Simulation summary

gaseous BCl3(OH2), name: aquatrichloroboron; CCSD(T)//ωB97X-D3(BJ) (remark: not checked against measurements); vertical ionization energy: 10.94 eV; adiabatic ionization energy: 10.35 eV; adiabatic electron affinity (the anion is in loosely held pieces): 0.97 eV; anion vertical detachment energy (the anion is in loosely held pieces): 5.89 eV
gaseous PdH(acac), name: (acetylacetonato)hydridopalladium; r²SCAN-D4//ωB97X-D3(BJ) (remark: not checked against measurements); vertical ionization energy: 8.28 eV; adiabatic ionization energy (the cation is rearranged): 7.01 eV; vertical electron affinity: 1.28 eV; adiabatic electron affinity: 1.60 eV; anion vertical detachment energy: 2.19 eV
gaseous Mg(allyl), name: (allyl)magnesium; PBE0-D3(BJ)//ωB97X-D3(BJ) (remark: not checked against measurements); vertical ionization energy: 6.91 eV; adiabatic ionization energy: 6.74 eV; vertical electron affinity: 0.82 eV; adiabatic electron affinity: 0.98 eV; anion vertical detachment energy: 1.57 eV
gaseous HfCp(OH)2, name: (cyclopentadienyl)dihydroxohafnium; B2GP-PLYP-D3(BJ)//ωB97X-D3(BJ) (remark: not checked against measurements); vertical ionization energy: 5.90 eV; adiabatic ionization energy: 5.84 eV; adiabatic electron affinity: 0.17 eV; anion vertical detachment energy: 0.69 eV
gaseous MnI(CO)5, name: pentacarbonyliodomanganese; r²SCAN-D4//ωB97X-D3(BJ) (remark: not checked against measurements; the double hybrid and the other functionals disagree); vertical ionization energy: 8.37 eV; adiabatic ionization energy: 8.49 eV
gaseous SnF(OH)3, name: fluorotrihydroxotin; ωB97M-V//ωB97X-D3(BJ) (remark: not checked against measurements); vertical ionization energy: 12.12 eV; adiabatic ionization energy: 11.09 eV; vertical electron affinity: 0.38 eV; adiabatic electron affinity: 1.39 eV; anion vertical detachment energy: 3.12 eV
gaseous HfCp(NMe2), name: (cyclopentadienyl)(dimethylamido)hafnium; B2GP-PLYP-D3(BJ)//ωB97X-D3(BJ) (remark: not checked against measurements); vertical ionization energy: 5.96 eV; adiabatic ionization energy (the cation is rearranged): 5.36 eV
gaseous SnH2(NH2), name: amidodihydridotin; PBE0-D3(BJ)//ωB97X-D3(BJ) (remark: not checked against measurements); vertical ionization energy: 7.76 eV; adiabatic ionization energy: 6.95 eV; vertical electron affinity: 1.01 eV; adiabatic electron affinity: 1.69 eV; anion vertical detachment energy: 2.33 eV
gaseous Pd(allyl)(OH), name: (allyl)(hydroxo)palladium; r²SCAN-D4//ωB97X-D3(BJ) (remark: not checked against measurements); vertical ionization energy: 8.30 eV; adiabatic ionization energy: 8.13 eV; vertical electron affinity: 0.43 eV; adiabatic electron affinity: 0.90 eV; anion vertical detachment energy: 1.19 eV
gaseous Mo(iPr)Cl5, name: pentachloro(isopropyl)molybdenum; ωB97M-V//ωB97X-D3(BJ) (remark: not checked against measurements); vertical ionization energy: 9.60 eV; adiabatic ionization energy (the cation is rearranged): 6.57 eV; vertical electron affinity: 3.94 eV; adiabatic electron affinity: 4.24 eV
gaseous Nb(NtBu)F, name: (tert-butylimido)fluoroniobium; r²SCAN-D4//ωB97X-D3(BJ) (remark: not checked against measurements); vertical ionization energy: 7.04 eV; adiabatic ionization energy: 6.78 eV; vertical electron affinity: 0.82 eV
gaseous SiEt2Cl2, name: dichlorodiethylsilane; CCSD(T)//ωB97X-D3(BJ) (remark: not checked against measurements); vertical ionization energy: 10.47 eV; adiabatic ionization energy: 9.68 eV